{"compound": "CaY₃In₈", "space_group": "R3m", "method": "mBEEF", "remark": "doubtful: it includes the strain energy of another functional's geometry", "heat of formation [eV/atom]": -0.49}
{"compound": "In4GaTe3Se2", "space_group": "R-3m", "method": "r2SCAN", "heat of formation [eV/atom]": -0.40}
{"compound": "Sr₄Al₃In", "space_group": "Pm", "method": "WC", "heat of formation [eV/atom]": -0.24}
{"compound": "La₂Ni₃Si₂", "space_group": "C2/m", "method": "r2SCAN+rVV10", "remark": "doubtful: it includes the strain energy of another functional's geometry", "heat of formation [eV/atom]": -0.61}
{"compound": "Ba2Ag3HgGa6", "space_group": "P-6m2", "method": "r2SCAN-L", "remark": "doubtful: it includes the strain energy of another functional's geometry", "heat of formation [eV/atom]": -0.23}
{"compound": "MoReSn₂S₈", "space_group": "P6̄m2", "method": "rVV10", "heat of formation [eV/atom]": -0.36}
{"compound": "HfZr₃NbN₅", "space_group": "I4mm", "method": "PBEsol", "heat of formation [eV/atom]": -1.77}
{"compound": "Li₂Cu₂TiS₄", "space_group": "I4̄2m", "method": "r2SCAN+rVV10", "heat of formation [eV/atom]": -1.20}
{"compound": "Hf₃Se₂", "space_group": "I4/mmm", "method": "r2SCAN+rVV10", "remark": "doubtful: it includes the strain energy of another functional's geometry", "heat of formation [eV/atom]": -1.09}
{"compound": "TaNb₂W₂Mo", "space_group": "Amm2", "method": "r2SCAN", "heat of formation [eV/atom]": -0.08}
{"compound": "Fe₃Co₂Ni₅", "space_group": "P3m1", "method": "HSE06", "remark": "doubtful", "heat of formation [eV/atom]": -0.02}
{"compound": "CaZnAsH", "space_group": "R3̄m", "method": "r2SCAN+SOC", "remark": "doubtful: it includes the strain energy of another functional's geometry", "heat of formation [eV/atom]": -0.81}